{"compound": "H4La2Se", "space_group": "R-3m", "method": "r²SCAN", "r2SCAN Eg w/o SOC [eV]": 2.50}
{"compound": "Ga2HfCl6", "space_group": "P-31m", "method": "r²SCAN", "r2SCAN Eg w/o SOC [eV]": 3.12}
{"compound": "Ca2Cl6KLi", "space_group": "R3", "method": "r²SCAN", "r2SCAN Eg w/o SOC [eV]": 6.38}
{"compound": "CeHfO6Sr2", "space_group": "P21/c", "method": "r²SCAN", "r2SCAN Eg w/o SOC [eV]": 2.65}
{"compound": "Al2F9In3", "space_group": "R-3c", "method": "r²SCAN", "r2SCAN Eg w/o SOC [eV]": 4.07}
{"compound": "BiK3O6Y2", "space_group": "C2/m", "method": "r²SCAN", "r2SCAN Eg w/o SOC [eV]": 3.61}
{"compound": "CaILaO2", "space_group": "P21/m", "method": "r²SCAN", "r2SCAN Eg w/o SOC [eV]": 4.37}
{"compound": "C15H13NO3", "space_group": "P-1", "method": "r²SCAN", "r2SCAN Eg w/o SOC [eV]": 1.81}
{"compound": "C14H8Se2", "space_group": "P21/c", "method": "r²SCAN", "r2SCAN Eg w/o SOC [eV]": 2.55}
{"compound": "B2Cl8LiRb", "space_group": "R-3", "method": "r²SCAN", "r2SCAN Eg w/o SOC [eV]": 6.77}
{"compound": "F6GeIn2", "space_group": "P-3m1", "method": "r²SCAN", "r2SCAN Eg w/o SOC [eV]": 3.90}
{"compound": "Ba3N8O6P6", "space_group": "P-3", "method": "r²SCAN", "r2SCAN Eg w/o SOC [eV]": 5.12}
{"compound": "antifluorite Mg2Pb", "method": "r²SCAN", "r2SCAN Eg w/o SOC [eV]": 0.26}
{"compound": "CH7N9", "space_group": "P21/c", "method": "r²SCAN", "r2SCAN Eg w/o SOC [eV]": 4.93}
{"compound": "Ag3Ce2KS6", "space_group": "C2/m", "method": "r²SCAN", "r2SCAN Eg w/o SOC [eV]": 0.60}
{"compound": "BaBeCl4", "space_group": "P21/m", "method": "r²SCAN", "r2SCAN Eg w/o SOC [eV]": 6.44}
{"compound": "In2PoS4", "space_group": "I4/m", "method": "r²SCAN", "r2SCAN Eg w/o SOC [eV]": 1.72}
{"compound": "TiHSeCl", "space_group": "R3m", "method": "r²SCAN", "r2SCAN Eg w/o SOC [eV]": 1.43}
{"compound": "Al6CrO16Sr4", "space_group": "I-4m2", "method": "r²SCAN", "r2SCAN Eg w/o SOC [eV]": 2.81}
{"compound": "chalcopyrite AgAlS2", "space_group": "I-42d", "method": "r²SCAN", "r2SCAN Eg w/o SOC [eV]": 2.50, "lab value": "band gap = 3.13 eV (chalcopyrite)"}
{"compound": "C12H8INO2", "space_group": "Fdd2", "method": "r²SCAN", "r2SCAN Eg w/o SOC [eV]": 1.86}
{"compound": "Cl6Cs2Cu2Hg", "space_group": "C2/m", "method": "r²SCAN", "r2SCAN Eg w/o SOC [eV]": 0.27}
{"compound": "As2CuNa3Rb2", "space_group": "P63/mmc", "method": "r²SCAN", "r2SCAN Eg w/o SOC [eV]": 0.57}
{"compound": "K2Be(C2O4)2", "space_group": "Pnma", "method": "r²SCAN", "r2SCAN Eg w/o SOC [eV]": 3.95}